La6Bi2SbSe3 (C2/m, No. 12) was studied in r²SCAN+rVV10, where its worst-axis ρ_0λ equals 27.9 ×10⁻¹⁶ Ω m².
Sc2Zr4Ga3C3 (C2/c, No. 15) was studied in DFT-r2SCAN, where its worst-axis ρ_0λ equals 75.5 ×10⁻¹⁶ Ω m².
Ag3GeTe4 (I-42m) was studied in r²SCAN+rVV10, where its worst-axis ρ_0λ equals 31.8 ×10⁻¹⁶ Ω m².
Y4Ir2Ag (R-3m, No. 166) was studied in DFT-r2SCAN, where its worst-axis ρ_0λ equals 15.2 ×10⁻¹⁶ Ω m².
YHf4Ru5 (P4/mmm, No. 123) was studied in DFT-r2SCAN, where its worst-axis ρ_0λ equals 25.7 ×10⁻¹⁶ Ω m².
Within DFT-r2SCAN, ZrCoGe3 (Pbcm, No. 57) is found to have a worst-axis ρ_0λ of 42.4 ×10⁻¹⁶ Ω m².
MnPt2Ga2 (Pmmn) was studied in DFT-r2SCAN, where its worst-axis ρ_0λ equals 18.5 ×10⁻¹⁶ Ω m² and its transport spin polarisation equals 40 %.
Within DFT-r2SCAN, La5Ag5Zn2 (C2/m, No. 12) is found to have a worst-axis ρ_0λ of 34.9 ×10⁻¹⁶ Ω m².
Sc4AuZn3 (P4/mmm, No. 123) was studied in DFT-r2SCAN, where its worst-axis ρ_0λ equals 19.6 ×10⁻¹⁶ Ω m².
Within DFT-r2SCAN, TiN (R3m, No. 160) is found to have a worst-axis ρ_0λ of 54.9 ×10⁻¹⁶ Ω m².
PdRh3Se8 (C2/m, No. 12) was studied in r²SCAN+rVV10, where its worst-axis ρ_0λ equals 21.4 ×10⁻¹⁶ Ω m².
Within DFT-r2SCAN, ordered LaIn0.5Al2.5 (Amm2, No. 38) is found to have a worst-axis ρ_0λ of 41.2 ×10⁻¹⁶ Ω m².
Within DFT-r2SCAN, SrAg2Si2 (I4/mmm, No. 139) is found to have a worst-axis ρ_0λ of 17.5 ×10⁻¹⁶ Ω m².
Within DFT-r2SCAN, ZrRuPt2 (P4/mmm, No. 123) is found to have a worst-axis ρ_0λ of 11.7 ×10⁻¹⁶ Ω m².
Within r²SCAN+rVV10, BiMnSe2 (R-3m, No. 166) is found to have a worst-axis ρ_0λ of 26.3 ×10⁻¹⁶ Ω m² and a transport spin polarisation of 14 %.
Ni5CuZn6 (Cmmm, No. 65) was studied in DFT-r2SCAN, where its worst-axis ρ_0λ equals 11.7 ×10⁻¹⁶ Ω m².
Nb4C3P (P63/mmc, No. 194) was studied in DFT-r2SCAN, where its worst-axis ρ_0λ equals 22.1 ×10⁻¹⁶ Ω m².
Within DFT-r2SCAN, PdSe2S2 (P-1, No. 2) is found to have a worst-axis ρ_0λ of 25.2 ×10⁻¹⁶ Ω m².
Within DFT-r2SCAN, Sc3PtGa2AlGe2 (Amm2, No. 38) is found to have a worst-axis ρ_0λ of 23.9 ×10⁻¹⁶ Ω m².
Mg4Ag3In2 (C2/m, No. 12) was studied in DFT-r2SCAN, where its worst-axis ρ_0λ equals 13.3 ×10⁻¹⁶ Ω m².
Within DFT-r2SCAN, La5Sn3As (P63/mcm) is found to have a worst-axis ρ_0λ of 461 ×10⁻¹⁶ Ω m².
Sc2Zn6Ge3 (P-62m, No. 189) was studied in DFT-r2SCAN, where its worst-axis ρ_0λ equals 50.3 ×10⁻¹⁶ Ω m².
V4WMn5 (P4/mmm, No. 123) was studied in DFT-r2SCAN, where its worst-axis ρ_0λ equals 15.3 ×10⁻¹⁶ Ω m² and its transport spin polarisation equals 31 %.
Zr10In3Bi3 (P-62m, No. 189) was studied in DFT-r2SCAN, where its worst-axis ρ_0λ equals 38.3 ×10⁻¹⁶ Ω m².
Within DFT-r2SCAN, Ni3Bi2Se2 (R-3m) is found to have a worst-axis ρ_0λ of 15.3 ×10⁻¹⁶ Ω m².
TiV6Cr2 (C2/m, No. 12) was studied in DFT-r2SCAN, where its worst-axis ρ_0λ equals 12.3 ×10⁻¹⁶ Ω m² and its transport spin polarisation equals 9 %.
ordered Sc3Ga0.25Al0.75 (P4/mmm, No. 123) was studied in DFT-r2SCAN, where its worst-axis ρ_0λ equals 23.5 ×10⁻¹⁶ Ω m² and its transport spin polarisation equals 18 %.
CaGaAl (P63mc) was studied in DFT-r2SCAN, where its worst-axis ρ_0λ equals 110 ×10⁻¹⁶ Ω m².
Within DFT-r2SCAN, Hf4Ru5Al (P4/mmm) is found to have a worst-axis ρ_0λ of 34.0 ×10⁻¹⁶ Ω m².
Within DFT-r2SCAN, Ca3Ir4Ge4 (Immm, No. 71) is found to have a worst-axis ρ_0λ of 53.5 ×10⁻¹⁶ Ω m².
Within DFT-r2SCAN, SrPtSn2Si (I4mm, No. 107) is found to have a worst-axis ρ_0λ of 24.6 ×10⁻¹⁶ Ω m².
Ta8W2Mo (C2/m, No. 12) was studied in DFT-r2SCAN, where its worst-axis ρ_0λ equals 9.11 ×10⁻¹⁶ Ω m².